First-principles data

rhombohedral CoSnO3 (R-3); r2SCAN+U; gap slope with pressure 8.0 meV/GPa; calculated gap slope with log volume -1.37 eV; calculated least direct gap slope with log volume -1.27 eV; log moment slope with log volume 0.01; hydrostatic bulk modulus 170 GPa
orthorhombic Sc3WO7 (C2221); r2SCAN+U; gap slope with pressure 8.5 meV/GPa; calculated gap slope with log volume -1.41 eV; calculated least direct gap slope with log volume -1.67 eV; log moment slope with log volume 0.18; hydrostatic bulk modulus 167 GPa
C8H24Cu5N34 (P-1); r2SCAN+rVV10; gap slope with pressure 14.0 meV/GPa; calculated gap slope with log volume -0.23 eV; calculated least direct gap slope with log volume -0.20 eV; log moment slope with log volume 0.00; hydrostatic bulk modulus 16.2 GPa
Ba4Ru3TaO12 (R-3m); r2SCAN meta-GGA; gap slope with pressure -17.4 meV/GPa; calculated gap slope with log volume 2.35 eV; calculated least direct gap slope with log volume 1.79 eV; log moment slope with log volume 1.49; hydrostatic bulk modulus 135 GPa
orthorhombic BaZn(CN2)2 (Pbca); r2SCAN meta-GGA; gap slope with pressure 56.4 meV/GPa; calculated gap slope with log volume -2.55 eV; calculated least direct gap slope with log volume -2.70 eV; hydrostatic bulk modulus 45.2 GPa
K2PrCl5 (Pnma); r2SCAN+rVV10 (remark: 4f levels left out); gap slope with pressure -21.3 meV/GPa; calculated gap slope with log volume 0.49 eV; calculated least direct gap slope with log volume -0.05 eV; hydrostatic bulk modulus 22.8 GPa
trigonal La3Ga5SiO14 (P3); r2SCAN meta-GGA; gap slope with pressure 47.3 meV/GPa; calculated gap slope with log volume -4.69 eV; calculated least direct gap slope with log volume -4.54 eV; hydrostatic bulk modulus 99.0 GPa
beta-Y2Si2O7 (C2/m); r2SCAN meta-GGA; gap slope with pressure 23.6 meV/GPa; calculated gap slope with log volume -3.42 eV; calculated least direct gap slope with log volume -3.42 eV; hydrostatic bulk modulus 145 GPa [experiment: Y2Si2O7 (γ, P21/c): bulk modulus = 112 GPa (ceramic)]